First-principles data

Within r²SCAN+rVV10, KGaSe2(001) surface (space group C2/c, No. 15) (21.4 Å thick film) is found to have an ionization energy of 5.56 eV. Within r2SCAN meta-GGA, neutral V_Zr in ZrPd2Sb (space group P63/mmc, No. 194) (32-atom supercell, referenced to the pure elements) is found to have a formation enthalpy of 2.98 eV. MnPtF6(10-10) surface (space group R-3, No. 148) (6.0 Å thick film) was studied in r2SCAN meta-GGA (remark: not the ground state), where its electron affinity χ equals 7.99 eV. TaRhCuNi3 (space group R3m, No. 160) was studied in DFT (PBEsol), where its isotropic aggregate V_P equals 5.784 km s⁻¹, its polycrystalline shear wave velocity equals 3.092 km s⁻¹ and its θ_D from elastic constants equals 449.6 K. Within r2SCAN meta-GGA, Na2Fe2OSe2(100) surface (space group I4/mmm, No. 139) (8.0 Å thick film) is found to have a net magnetic moment μ of 1.14 μ_B/atom. Within r²SCAN+rVV10, neutral Zn_Hg (site 2 of 2) in Hg2Zn3Se5 (space group Cm, No. 8) (30-atom supercell, referenced to the pure elements) is found to have a formation enthalpy of -1.34 eV. Within DFT (PBEsol), TiSe(110) surface (space group Pnma, No. 62) (9.0 Å thick film) is found to have a density of states within about 0.2 eV of the Fermi energy of 1.065 states/eV per atom. Within TM, Si_Pb in PbO2 (space group Pnma, No. 62) (1 of 8 replaced) (remark: doubtful: the average over energy may be far from the value at the Fermi level itself, and can even change the other way) is found to have a density of states within about 0.4 eV of the Fermi energy of 0.297 states/eV per atom. A neutral H interstitial in Ca3Mg2Ga4 (space group C2/m) (27-atom cell, from the pure elements) was studied in vdW-DF-cx (remark: doubtful: it includes the strain energy of another functional's geometry), where its formation enthalpy equals -0.43 eV. Within B3PW91, Al substituting for Si (site 2 of 2) in Sn3Si3N8 (space group C2) (1 in 6) is found to have a theoretical electronic gap between occupied and empty levels of 0.000 eV, a net magnetic moment of the simulation cell (spin only) of 1 μB and a largest atomic spin magnetic moment of 0.141 μB. Within HISS, Ca5Pd4Au (space group P4/mmm, No. 123) (remark: doubtful) is found to have a density of states within about 0.2 eV of the Fermi energy of 0.297 states/eV per atom. A neutral Pd vacancy (site 2 of 2) in Ba5Pd2Sn (space group Fmmm) (32-atom cell) was studied in HSEsol (remark: doubtful), where its theoretical width of the largest electronic gap close to E_F equals 0.216 eV, its theoretical electronic gap between occupied and empty levels equals 0.216 eV and its net magnetic moment of the simulation cell (spin only) equals 2 μB. Within PET-OMAD-S (machine-learned potential), CdPb3SSeTe2 (space group Fmmm, No. 69) is found to have a G_VRH of 19.68 GPa, an E_VRH of 50.22 GPa, a maximum phonon frequency at Γ (simulation cell) of 231.1 cm-1, a Hill-averaged Poisson ratio of 0.276, an isotropic aggregate V_P of 2.895 km s⁻¹ and a polycrystalline shear wave velocity of 1.611 km s⁻¹. La2PdAs(001) surface (space group Cmcm, No. 63) (6.5 Å thick film) was studied in r2SCAN meta-GGA, where its density of states within about 0.2 eV of the Fermi energy equals 0.763 states/eV per atom. Within DFT (PBEsol), W_Cr in CrMn2Ni (space group P4/mmm, No. 123) (1 of 8 replaced) (remark: doubtful) is found to have a density of states within about 0.4 eV of the Fermi energy of 1.018 states/eV per atom, a net magnetic moment of the simulation cell (spin only) of 33.78 μB and a largest atomic spin magnetic moment of 2.492 μB. Within PET-OMat-S (machine-learned potential), Ni4S (space group P-421c, No. 114) is found to have a lowest zone-centre optic mode frequency (negative when imaginary) of 87.78 cm-1. Within optB88-vdW, Pd2Cu2Sn (space group C2/m) (remark: doubtful: it includes the strain energy of another functional's geometry) is found to have an E_f of -0.13 eV per atom. Within r2SCAN meta-GGA, ZnHgPb8Se8Te2 (space group Amm2, No. 38) is found to have an average distance between Zn and its 6 nearest neighbours of 2.934 Å. Within HSE06 hybrid DFT, BaIr2RhGa4 (space group R-3m, No. 166) is found to have a density of states within about 0.4 eV of the Fermi energy of 0.324 states/eV per atom. Within sX-LDA, As_S in a sheet of Ga2SeS (1 of 8 replaced) (remark: doubtful) is found to have an ionization energy of 6.27 eV. Cl_P in MgPt5P (space group P4/mmm, No. 123) (1 of 4 replaced) was studied in DFT (PBEsol), where its substitution energy E_sub equals 4.58 eV. Neutral S_Sn in SnZrNb2S8 (space group P3m1, No. 156) (supercell size: 48 atoms) was studied in HLE17, where its density of states within about 0.4 eV of the Fermi energy equals 0.386 states/eV per atom. Within PBEsol+DMFT, MnNi2Cu(100) surface (space group I4/mmm, No. 139) (3.6 Å thick film) is found to have a maximum PM-phase persistent d-shell moment of 3.886 μB and a largest instantaneous d-electron local moment of 3.968 μB. Pb_Li in LiNb3O8 (space group Cm, No. 8) (1 of 4 replaced) was studied in r²SCAN+rVV10 (remark: doubtful: it includes the strain energy of another functional's geometry), where its substitution energy E_sub equals 3.23 eV. Within PET-OMat-S (machine-learned potential), TaW3N4 (space group P-6m2, No. 187) is found to have an E_f of -0.44 eV per atom. Cs5F4Cl (space group C2/m, No. 12) was studied in HSE06 hybrid DFT, where its min. internuclear distance equals 2.952 Å. Within MACE-MPA-0 (machine-learned potential), Zn15CdS10Te6 (space group P3m1, No. 156) (middle impurity pair) is found to have a pair interaction energy (negative = attractive) of -0.041 eV. Co2PtNi3(010) surface (space group Amm2, No. 38) (5.1 Å thick film) was studied in HSE06 hybrid DFT (remark: doubtful: it includes the strain energy of another functional's geometry), where its γ_surf equals 1.66 J m⁻². Within AM05, Rb2KTaNb2O9 (space group P3m1) is found to have a theoretical E_gap of 2.10 eV. FrPbBi(010) surface (space group Imm2, No. 44) (7.2 Å thick film) was studied in r2SCAN meta-GGA, where its electron affinity χ equals 2.42 eV. Fe2Si3 (space group P-3m1) was studied in MS2, where its density of states within about 0.4 eV of the Fermi energy equals 0.626 states/eV per atom. Zr5TiPd10 (space group I4mm) was studied in DFT (PBEsol) (remark: doubtful: the cell and its end members may not have kept one structure), where its energy of mixing ΔE_mix (reference states: Ti3Pd5 and Zr3Pd5, both in space group P4/mmm) equals 4.779 meV/atom.